Simulation summary

With r2SCAN, we obtain for an Y_Zr center (site 1 of 2) in Hf1 O8 Zr3 in P-4m2, No. 115 (16.7% Y-doped) a net spin magnetic moment per cell of 0.995 Bohr magnetons and a largest local spin magnetic moment μ_spin of 0.105 Bohr magnetons.